[HSE06 on r2SCAN geometries] 4H-SiC (P63mc) with Be on 1.56% of the C sites (7.6×10²⁰ cm⁻³), periodic array of neutral dopants, site beside 4 Si (quasi-cubic), at the undoped r2SCAN lattice, site symmetry 3m, no spin-orbit coupling (remark: not checked against measurements; another form is close in energy, and other methods may prefer it): calculated occupied–unoccupied gap of the doped cell on the sampled k-grid = 0.775 eV